Computed values

1. orthorhombic Cr₂O₈VW (Immm, no. 71): r²SCAN+U largest atomic moment 2.40 μB, magnetisation 0.66 T, lead of parallel spins over the best other order 3.3 meV per magnetic atom
2. monoclinic Cr₂F₆K (C2/c, no. 15): r²SCAN+U largest atomic moment 3.09 μB, magnetisation 0.00 T, lead of parallel spins over the best other order -5 meV per magnetic atom
3. tetragonal NiO₄Te (I4₁/a, no. 88): r²SCAN largest atomic moment 1.65 μB, magnetisation 0.00 T, lead of parallel spins over the best other order -20 meV per magnetic atom
4. tetragonal AlCo₈ (I4/mmm, no. 139): r²SCAN largest atomic moment 1.84 μB, magnetisation 1.61 T, size of the spin polarisation at Fermi level 49 %, lead of parallel spins over the best other order 111 meV per magnetic atom